DFT results

Formula  Space group  System  Functional  Remark  Substitution energy E_sub [eV]
Ga4P2AsSb  Pm  Si substituting for As, 1 in 4  rVV10  doubtful: it includes the strain energy of another functional's geometry  0.8
CoSn2  I4/mcm  substitutional Ta on the Sn site (TaSn), 1/16 substitution  HSE06  -  0.2
ordered LaIn0.2Al0.8  P4/mmm  substitutional Pb on the Al site (PbAl) (site 2 of 2), 1/16 substitution  r2SCAN+SOC  doubtful: it includes the strain energy of another functional's geometry  -0.5
Sr5As3H  P6_3/mcm  substitutional S on the As site (SAs), 1/12 substitution  SevenNet-l3i5 (machine-learned potential)  -  -1.3
BaIrCu  C2/m  substitutional La on the Ba site (LaBa), 1/12 substitution  r2SCAN+SOC  doubtful: it includes the strain energy of another functional's geometry  -0.7
Ta4NbC4  I4/m  N substituting for C, 1 in 16  MACE-MPA-0 (machine-learned potential)  -  -0.7
NbPd9Al2  P4/mmm  substitutional In on the Pd site (InPd) (site 2 of 4), 1/36 substitution  HSE06  doubtful: it includes the strain energy of another functional's geometry  -0.7
B2 NiAl  -  substitutional Sc on the Ni site (ScNi), 1/16 substitution  r²SCAN  -  2.4
Sc5Si2Sb  Fmmm  Ti substituting for Sc (9-fold site), 1 in 20  HSE06  -  -0.2
MnCoPd3Ni3  P4mm  substitutional Mg on the Mn site (MgMn), 1/4 substitution  GGA-PBEsol  -  -0.6
Fe2Pt  Fd-3m  Ag substituting for Pt, 1 in 8  rMS-RPBEl  doubtful: it includes the strain energy of another functional's geometry  1.1
Nb2V3Fe  R-3m  substitutional Zn on the Fe site (Zn_Fe), 1/4 substitution  HSE06  doubtful: it includes the strain energy of another functional's geometry  -0.2
RbKAuSb  P21/m  Cs substituting for Rb, 1 in 8  SCAN+rVV10  doubtful: it includes the strain energy of another functional's geometry  -0.1
ordered GaP0.625As0.375  P3m1  substitutional Al on the Ga site (AlGa) (site 2 of 8), 1/24 substitution  PET-OMat-S+D3(BJ) (machine-learned potential)  -  -0.4
MgLa2Ga2  P4/mbm  Zn substituting for Ga, 1 in 12  r2SCAN+SOC  -  0.7
Y2PtSi3  P6/mmm  substitutional Ni on the Pt site (NiPt), 1/4 substitution  LDA  -  0.9
Li8N2Te  I4_1md  substitutional P on the N site (PN), 1/8 substitution  optB88-vdW  doubtful: it includes the strain energy of another functional's geometry  -0.1
Sr4Hf3ZrO12  P-1  substitutional As on the O site (AsO) (site 6 of 6), 1/24 substitution  GGA-PBEsol  doubtful: two programs disagree under PBEsol  8.3
MnPd6In  P4/mmm  substitutional Pb on the In site (PbIn), 1/4 substitution  rMS-RPBEl  doubtful: it includes the strain energy of another functional's geometry  0.8
In2GaAlAs4  P3m1  substitutional Zn on the Al site (ZnAl), 1/4 substitution  LDA  doubtful: it includes the strain energy of another functional's geometry  0.9
Hf5Si3  P6_3/mcm  substitutional In on the Si site (InSi), 1/12 substitution  GGA-PBEsol  -  2.0
Cs2WSBr5  I4mm  substitutional P on the S site (PS), 1/4 substitution  GGA-PBEsol  -  1.4
L21 MnFe2Si  -  substitutional Sb on the Mn site (SbMn), 1/8 substitution  GGA-PBEsol  -  2.0
ZrAu3Al2  P6_3/mmc  substitutional Pd on the Au site (PdAu) (11-fold site), 1/18 substitution  GGA-PBEsol  -  -0.7